Task: estimate the rev-vdW-DF2 result for a two-dimensional (2D) nanosheet of Ga3 In3 Se4 Te2 (space group Cm, monoclinic) (number of layers: 1).
Answer: mh* (harmonic average over directions) 0.268 m_0

Task: estimate the HSE06 result for BaSrCaPbSe4 (space group P2/m) (remark: doubtful).
Answer: mh* (harmonic average over directions) 0.502 m_0